First-principles data

restructured, fluorinated β-Ga2O3(010) surface bearing terminal and bridging fluorine, after uptake of 5.8 HF molecules per nm², 1.37 nm² surface cell by r²SCAN+rVV10 (remark: a rebuilt layer, which a real surface needn't reach; from a provisional projection) => avg. ICOHP (O–Ga back bonds, intact), before modification, surface O binding 1 added H -5.62 eV, ⟨ICOHP⟩ of intact O–Ga backbonds, after modification, surface O with 1 added H -5.49 eV
GaN (0001) face bearing H2O on one in four first-layer Ga atoms and OH on all the others, once it has adsorbed 7.6 HCl/nm², 1.05 nm² surface cell by r²SCAN+rVV10 (remark: a rebuilt layer, which a real surface needn't reach; from a provisional projection; the polar slab has an unscreened field; the starting surface has a lower form) => avg. ICOHP (N–Ga back bonds, intact), before modification, surface N binding 1 added H -5.78 eV, ⟨ICOHP⟩ of intact N–Ga backbonds, after modification, surface N with 1 added H -5.50 eV